C15H9F5N2O [P-1] by r²SCAN+rVV10 shifted to the HSE06 gap => long-wavelength limit of the optical refractive index n_∞ 1.96, ε_inf 3.83, 589 nm refractive index 2.19, zero-frequency electronic birefringence Δn(0) 0.953, optical anisotropy Δn (589 nm) 1.408, lowest photon energy with direct absorption coefficient α_dir ≥ 1 μm⁻¹ 2.94 eV
Sr3In2P4 [Pnnm] by r²SCAN+rVV10 shifted to the HSE06 gap => long-wavelength limit of the optical refractive index n_∞ 2.90, ε_inf 8.43, 589 nm refractive index 3.23, zero-frequency electronic birefringence Δn(0) 0.121, optical anisotropy Δn (589 nm) 0.263, lowest photon energy with direct absorption coefficient α_dir ≥ 1 μm⁻¹ 1.45 eV